First-principles data

At the PET-MAD-S 1.6 (machine-learned potential) level, Mg12B23C (space group C2, #5) (middle dopant pair) shows an interaction energy of the pair (negative for attraction) of 0.055 eV.
At the r2SCAN+rVV10 level, W4SiSe7 (space group P-6m2, #187) (small pair separation) shows an interaction energy of the pair (negative for attraction) of -0.768 eV.
At the optPBE-vdW level, TaMo11Ir4 (space group P1, #1) (middle dopant pair) (remark: doubtful: it includes the strain energy of another functional's geometry) shows an interaction energy of the pair (negative for attraction) of -0.001 eV.
At the DFT (LDA) level, Ga6Al9As2P10Sb3 (space group P1, #1) (far configuration) (remark: doubtful: it includes the strain energy of another functional's geometry) shows an interaction energy of the pair (negative for attraction) of 0.019 eV.
At the hybrid DFT (HSE06) level, In7GaGeP7 (space group P1, #1) (middle dopant pair) (remark: doubtful: it includes the strain energy of another functional's geometry) shows an interaction energy of the pair (negative for attraction) of -0.030 eV.
According to SevenNet-0 (machine-learned potential), Si15Cl (space group Cm, #8) (middle dopant pair) (remark: doubtful) has an interaction energy of the pair (negative for attraction) of -1.329 eV.
At the SCAN+rVV10 level, NbGa5Se9 (space group P1) (middle pair) (remark: doubtful: it includes the strain energy of another functional's geometry) shows an interaction energy of the pair (negative for attraction) of -0.009 eV.
According to HISS, Cu4Zn2Sn2TeS5Se2 (space group P1, #1) (far configuration) (remark: doubtful: it includes the strain energy of another functional's geometry) has an interaction energy of the pair (negative for attraction) of -0.120 eV.